Simulation summary

Compound	System	Method	Remark	Result
hydrogen interstitial in melt-quenched amorphous InGaZnO4 (270 K/ps)	site-averaged value	HSE06 (relaxed in HSE06) + transition-state theory with r2SCAN prefactors	a learned potential made the glass; not checked against measurements; in r2SCAN it would probably ionise first at some sites	order of magnitude (log10) of the per-second rate of the lowest-barrier H hop among the metals at 100 °C, charge state -1 2.0; order of magnitude (log10) of the per-second rate of the lowest-barrier H hop among the metals at 250 °C, charge state -1 5.2; order of magnitude (log10) of the per-second rate of the lowest-barrier H hop among the metals at 400 °C, charge state -1 7.0
V_O+2H complex in a-InGaO (In:Ga = 3:1)	site-averaged value	HSE06 + transition-state theory with r2SCAN prefactors	a learned potential made the glass; not checked against measurements; only 4 of 8 sites gave a value; a larger cell would probably lower r2SCAN's barrier at most sites	log10 k, k in s⁻¹, for the lowest-barrier conversion of two H on metals into H2, charge state 0, 100 °C -2.4; log10 k, k in s⁻¹, for the lowest-barrier conversion of two H on metals into H2, charge state 0, 250 °C 2.2; log10 k, k in s⁻¹, for the lowest-barrier conversion of two H on metals into H2, charge state 0, 400 °C 4.7
interstitial H in amorphous In-Ga oxide (In:Ga = 1:5)	mean over sites	HSE06 + transition-state theory with r2SCAN prefactors	a learned potential made the glass; not checked against measurements; in r2SCAN it would probably ionise first at some sites	order of magnitude (log10) of the per-second rate of the lowest-barrier H hop among the metals at 100 °C, charge state -1 2.4; order of magnitude (log10) of the per-second rate of the lowest-barrier H hop among the metals at 250 °C, charge state -1 5.5; order of magnitude (log10) of the per-second rate of the lowest-barrier H hop among the metals at 400 °C, charge state -1 7.2
V_O+2H complex in a-GaZnO (Ga:Zn = 1:1)	site-averaged value	HISS + transition-state theory with r2SCAN prefactors	a learned potential made the glass; not checked against measurements	order of magnitude (log10) of the per-second rate of the lowest-barrier H hop among the metals at 100 °C, charge state 0 -1.4; order of magnitude (log10) of the per-second rate of the lowest-barrier H hop among the metals at 250 °C, charge state 0 2.8; order of magnitude (log10) of the per-second rate of the lowest-barrier H hop among the metals at 400 °C, charge state 0 5.2
H_i in a-In-Ga-Zn-O (In:Ga:Zn = 2:1:3)	site-averaged value	DD-PBE0 + transition-state theory with r2SCAN prefactors	a learned potential made the glass; not checked against measurements	lg(k/s⁻¹) of the lowest-barrier H⁺ hop to a different O at 100 °C, charge state +1 6.6; lg(k/s⁻¹) of the lowest-barrier H⁺ hop to a different O at 250 °C, charge state +1 8.2; lg(k/s⁻¹) of the lowest-barrier H⁺ hop to a different O at 400 °C, charge state +1 9.3
interstitial H2 in a-InGaZnO with In:Ga:Zn = 1:3:2	mean across sites adjacent to voids	HISS + transition-state theory with r2SCAN prefactors	a learned potential made the glass; not checked against measurements	decimal logarithm of the lowest-barrier H2 hopping rate per second at 100 °C, charge 0 -0.7; decimal logarithm of the lowest-barrier H2 hopping rate per second at 250 °C, charge 0 3.0; decimal logarithm of the lowest-barrier H2 hopping rate per second at 400 °C, charge 0 5.1
single H substituting for one O in amorphous In–Zn oxide of composition In:Zn = 5:1	site-averaged value	HISS + transition-state theory with r2SCAN prefactors	a learned potential made the glass; not checked against measurements; only 10 of 21 sites gave a value; in r2SCAN it would probably ionise first at most sites	order of magnitude (log10) of the per-second rate of the lowest-barrier H hop among the metals at 100 °C, charge state +1 -8.4; order of magnitude (log10) of the per-second rate of the lowest-barrier H hop among the metals at 250 °C, charge state +1 -2.3; order of magnitude (log10) of the per-second rate of the lowest-barrier H hop among the metals at 400 °C, charge state +1 1.1
two H at a single O vacancy site in amorphous In Ga Zn oxide with In, Ga and Zn in the atomic ratio 5:1:3	site-averaged value	HSE06 (relaxed in HSE06) + transition-state theory with r2SCAN prefactors	a learned potential made the glass; not checked against measurements; a larger cell would probably lower r2SCAN's barrier at most sites	log10 k, k in s⁻¹, for the lowest-barrier conversion of two H on metals into H2, charge state 0, 100 °C -1.6; log10 k, k in s⁻¹, for the lowest-barrier conversion of two H on metals into H2, charge state 0, 250 °C 2.7; log10 k, k in s⁻¹, for the lowest-barrier conversion of two H on metals into H2, charge state 0, 400 °C 5.1
O vacancy in amorphous In–Ga–Zn–O with a cation ratio In:Ga:Zn of 1:2:1	site-averaged value	DD-PBE0 + transition-state theory with r2SCAN prefactors	a learned potential made the glass; not checked against measurements	log10 of the vacancy hop rate (s⁻¹), lowest-barrier hop, charge state +2, 100 °C 5.0; log10 of the vacancy hop rate (s⁻¹), lowest-barrier hop, charge state +2, 250 °C 7.2; log10 of the vacancy hop rate (s⁻¹), lowest-barrier hop, charge state +2, 400 °C 8.5
O vacancy occupied by a single H atom in amorphous In-Ga-Zn-O (In:Ga:Zn = 3:2:1)	site-averaged value	HSE06 (relaxed in HSE06) + transition-state theory with r2SCAN prefactors	a learned potential made the glass; not checked against measurements; in r2SCAN it would probably ionise first at some sites	base-10 logarithm of the transition-state-theory rate (per second) for metal-bound H to hydroxyl conversion over the lowest barrier, q = +1, 100 °C -2.9; base-10 logarithm of the transition-state-theory rate (per second) for metal-bound H to hydroxyl conversion over the lowest barrier, q = +1, 250 °C 1.6; base-10 logarithm of the transition-state-theory rate (per second) for metal-bound H to hydroxyl conversion over the lowest barrier, q = +1, 400 °C 4.2
an O vacancy in amorphous In-Ga oxide (In:Ga = 2:1)	mean over sites	HSE06 (relaxed in HSE06) + transition-state theory with r2SCAN prefactors	a learned potential made the glass; not checked against measurements	log10 of the vacancy hop rate (s⁻¹), lowest-barrier hop, charge state +2, 100 °C 5.6; log10 of the vacancy hop rate (s⁻¹), lowest-barrier hop, charge state +2, 250 °C 7.7; log10 of the vacancy hop rate (s⁻¹), lowest-barrier hop, charge state +2, 400 °C 8.8
interstitial H2 in amorphous In-Ga-O (In:Ga = 1:1)	mean across sites adjacent to voids	DD-PBE0 + transition-state theory with r2SCAN prefactors	a learned potential made the glass; not checked against measurements	decimal logarithm of the lowest-barrier H2 hopping rate per second at 100 °C, charge 0 -0.6; decimal logarithm of the lowest-barrier H2 hopping rate per second at 250 °C, charge 0 3.1; decimal logarithm of the lowest-barrier H2 hopping rate per second at 400 °C, charge 0 5.1
(H2)_i in a-Ga2O3	mean across sites adjacent to voids	HISS + transition-state theory with r2SCAN prefactors	a learned potential made the glass; not checked against measurements	log10 of the per-second rate, lowest barrier, for H2 → metal-site H + hydroxyl at charge 0 and 100 °C -0.6; log10 of the per-second rate, lowest barrier, for H2 → metal-site H + hydroxyl at charge 0 and 250 °C 3.0; log10 of the per-second rate, lowest barrier, for H2 → metal-site H + hydroxyl at charge 0 and 400 °C 4.9
interstitial H2 in amorphous Ga-Zn-O (Ga:Zn = 1:5)	mean across sites adjacent to voids	r2SCAN + transition-state theory	a learned potential made the glass; not checked against measurements	log10 of the per-second rate, lowest barrier, for H2 → metal-site H + hydroxyl at charge 0 and 100 °C 5.6; log10 of the per-second rate, lowest barrier, for H2 → metal-site H + hydroxyl at charge 0 and 250 °C 7.4; log10 of the per-second rate, lowest barrier, for H2 → metal-site H + hydroxyl at charge 0 and 400 °C 8.4
single H substituting for one O in amorphous In–Zn oxide of composition In:Zn = 1:3	site-averaged value	DD-PBE0 + transition-state theory with r2SCAN prefactors	a learned potential made the glass; not checked against measurements; in r2SCAN it would probably ionise first at some sites	base-10 logarithm of the transition-state-theory rate (per second) for metal-bound H to hydroxyl conversion over the lowest barrier, q = +1, 100 °C -2.4; base-10 logarithm of the transition-state-theory rate (per second) for metal-bound H to hydroxyl conversion over the lowest barrier, q = +1, 250 °C 2.0; base-10 logarithm of the transition-state-theory rate (per second) for metal-bound H to hydroxyl conversion over the lowest barrier, q = +1, 400 °C 4.5
an interstitial H2 molecule in amorphous In-Ga-Zn oxide (In:Ga:Zn = 1:1:2)	mean over sites beside voids	HSE06 (relaxed in HSE06) + transition-state theory with r2SCAN prefactors	a learned potential made the glass; not checked against measurements	decimal logarithm of the lowest-barrier H2 hopping rate per second at 100 °C, charge 0 0.0; decimal logarithm of the lowest-barrier H2 hopping rate per second at 250 °C, charge 0 3.5; decimal logarithm of the lowest-barrier H2 hopping rate per second at 400 °C, charge 0 5.5
O vacancy occupied by a single H atom in amorphous In-Ga-Zn-O (In:Ga:Zn = 2:3:1)	site-averaged value	DD-PBE0 + transition-state theory with r2SCAN prefactors	a learned potential made the glass; not checked against measurements; in r2SCAN it would probably ionise first at some sites	base-10 logarithm of the transition-state-theory rate (per second) for metal-bound H to hydroxyl conversion over the lowest barrier, q = +1, 100 °C -3.8; base-10 logarithm of the transition-state-theory rate (per second) for metal-bound H to hydroxyl conversion over the lowest barrier, q = +1, 250 °C 1.0; base-10 logarithm of the transition-state-theory rate (per second) for metal-bound H to hydroxyl conversion over the lowest barrier, q = +1, 400 °C 3.7
O vacancy in amorphous In–Ga–Zn–O with a cation ratio In:Ga:Zn of 4:1:1	site-averaged value	DD-PBE0 + transition-state theory with r2SCAN prefactors	a learned potential made the glass; not checked against measurements	log10 of the vacancy hop rate (s⁻¹), lowest-barrier hop, charge state +2, 100 °C 5.2; log10 of the vacancy hop rate (s⁻¹), lowest-barrier hop, charge state +2, 250 °C 7.4; log10 of the vacancy hop rate (s⁻¹), lowest-barrier hop, charge state +2, 400 °C 8.7
H_i in a-In-Ga-Zn-O (In:Ga:Zn = 2:1:1)	site-averaged value	HSE06 + transition-state theory with r2SCAN prefactors	a learned potential made the glass; not checked against measurements; only 8 of 32 sites gave a value; in r2SCAN it would probably ionise first at some sites; a larger cell would probably lower r2SCAN's barrier at most sites	base-10 logarithm of the transition-state-theory rate (per second) for metal-bound H to hydroxyl conversion over the lowest barrier, q = -1, 100 °C -1.1; base-10 logarithm of the transition-state-theory rate (per second) for metal-bound H to hydroxyl conversion over the lowest barrier, q = -1, 250 °C 3.0; base-10 logarithm of the transition-state-theory rate (per second) for metal-bound H to hydroxyl conversion over the lowest barrier, q = -1, 400 °C 5.3
interstitial H2 in amorphous In-Ga-O (In:Ga = 1:2)	mean across sites adjacent to voids	HSE06 (relaxed in HSE06) + transition-state theory with r2SCAN prefactors	a learned potential made the glass; not checked against measurements	decimal logarithm of the lowest-barrier H2 hopping rate per second at 100 °C, charge 0 -1.7; decimal logarithm of the lowest-barrier H2 hopping rate per second at 250 °C, charge 0 2.3; decimal logarithm of the lowest-barrier H2 hopping rate per second at 400 °C, charge 0 4.5
H_i in a-In-Ga-Zn-O (In:Ga:Zn = 3:1:1)	site-averaged value	HISS + transition-state theory with r2SCAN prefactors	a learned potential made the glass; not checked against measurements; only 6 of 32 sites gave a value; a larger cell would probably lower r2SCAN's barrier at most sites	base-10 logarithm of the transition-state-theory rate (per second) for metal-bound H to hydroxyl conversion over the lowest barrier, q = -1, 100 °C 1.9; base-10 logarithm of the transition-state-theory rate (per second) for metal-bound H to hydroxyl conversion over the lowest barrier, q = -1, 250 °C 5.1; base-10 logarithm of the transition-state-theory rate (per second) for metal-bound H to hydroxyl conversion over the lowest barrier, q = -1, 400 °C 7.0
an interstitial H2 molecule in amorphous In2O3	mean over sites beside voids	HSE06 (relaxed in HSE06) + transition-state theory with r2SCAN prefactors	a learned potential made the glass; not checked against measurements	log10 of the per-second rate, lowest barrier, for H2 → metal-site H + hydroxyl at charge 0 and 100 °C 7.9; log10 of the per-second rate, lowest barrier, for H2 → metal-site H + hydroxyl at charge 0 and 250 °C 9.1; log10 of the per-second rate, lowest barrier, for H2 → metal-site H + hydroxyl at charge 0 and 400 °C 9.7
O vacancy occupied by a single H atom in amorphous In-Ga-Zn-O (In:Ga:Zn = 5:1:6)	site-averaged value	HISS + transition-state theory with r2SCAN prefactors	a learned potential made the glass; not checked against measurements; in r2SCAN it would probably ionise first at some sites	order of magnitude (log10) of the per-second rate of the lowest-barrier H hop among the metals at 100 °C, charge state +1 -6.2; order of magnitude (log10) of the per-second rate of the lowest-barrier H hop among the metals at 250 °C, charge state +1 -0.7; order of magnitude (log10) of the per-second rate of the lowest-barrier H hop among the metals at 400 °C, charge state +1 2.3
oxygen vacancy in amorphous gallium–zinc oxide (Ga:Zn atomic ratio 5:1)	site-averaged value	HISS + transition-state theory with r2SCAN prefactors	a learned potential made the glass; not checked against measurements	log10 of the vacancy hop rate (s⁻¹), lowest-barrier hop, charge state +2, 100 °C 2.0; log10 of the vacancy hop rate (s⁻¹), lowest-barrier hop, charge state +2, 250 °C 5.2; log10 of the vacancy hop rate (s⁻¹), lowest-barrier hop, charge state +2, 400 °C 7.0